Computed values

At the r2SCAN+rVV10 level, the reaction Ta-O-H* + SiH3(NiPr2) → Ta-O-SiH3* + HNiPr2 (next cycle's ligand exchange; following O-H* + TaCl5 → O-TaCl4* + HCl and then O-TaCl4* + H2O → O-TaCl3(OH)* + HCl and then O-TaCl3(OH)* + H2O → O-TaCl2(OH)2* + HCl and then O-TaCl2(OH)2* + H2O → O-TaCl(OH)3* + HCl and then O-TaCl(OH)3* + H2O → O-Ta(OH)4* + HCl; the grafted Ta is bonded to one O and one OH of the surface) on OH-terminated α-cristobalite SiO2(101) with 4.9 OH nm⁻² as single silanols (1.63 nm² cell) shows a change in outward dipole moment per cell from the pre-reaction to the post-reaction surface (any gaseous product removed) of -0.08 e Å. At the r2SCAN+rVV10 level, the etch step (*Ge)GeBr3 + HBr(g) → *GeH + GeBr4(g) (HBr breaking the last Ge-Ge back bond; once the site has reacted with 2 Br2) on Br-terminated Ge(100)-(2×1) (one Br per dimer atom) (1.28 nm² cell) (remark: includes the strain of a crowded layer; may include the relief of strain in an etched pit; other bonds change too) shows a change in outward dipole moment per cell after the reaction step and removal of any gaseous product, relative to the surface before the step of 0.13 e Å. According to r2SCAN+rVV10, the reaction SbH* → Sb* + H* (decomposition of an adsorbed fragment; the group's H moves to a surface Ge atom that is two bonds from its site) bridging the two atoms of one dimer (Ge and Ge) on Si(001)-2×1 surface terminated by a top layer of Ge, otherwise free of adsorbates (2.36 nm² cell) (remark: the path was followed in a higher electronic state) has a Δμ (outward, per cell), adsorbed products minus pre-step surface of 0.01 e Å. At the r2SCAN+rVV10 level, the reaction Al(CH3)3(g) → Al(CH3)2* + CH3* (dissociative adsorption; the two halves go to neighbouring atoms of two dimers in one row) at whichever two nearby dimer atoms give the lowest path (bare Si and bare Si) on bare Si(001)-2×1 (2.36 nm² cell) (remark: a state with two lone dangling bonds may have a lower, spin-polarized form) shows a Δμ (outward, per cell), adsorbed products minus pre-step surface of 0.45 e Å. According to r2SCAN+rVV10, the etch step (*N)2Si(OH)2 + H2O(g) → (*N)Si(OH)3 + *NH (H2O breaking the Si-N back bond; once the site has reacted with 1 H2O; the site also has a dative bond to *NH2) on β-Si3N4(0001) with 6.0 OH and 6.0 NH per nm² (1.50 nm² cell) (remark: includes the relief of any strain from the step before; other bonds change too; the surface is metastable, as it has a lower form) has an out-of-plane dipole change per cell with the reaction products still adsorbed (relative to the surface before reaction, positive outwards) of -0.18 e Å. According to r2SCAN+rVV10, the etch step NF3(g) → 2 F (each on 1 Al) + NF (on 2 Al and 2 O), with the surface's Al-O formed, and Al-O parted (NF3 breaking its N-F bond) on bare a-Al2O3 (1.11 nm² cell) (remark: one patch of a glass that a learned potential made) has an out-of-plane dipole change per cell with the reaction products still adsorbed (relative to the surface before reaction, positive outwards) of -0.28 e Å.